Simulation summary

At the HSE06, as a correction to r2SCAN+rVV10 level, a (011)-oriented Pt4Te3Cl4 surface in P-1 shows a HSE06 ionization potential of the most stable surface of 6.09 eV and a HSE06 electron affinity of 5.02 eV.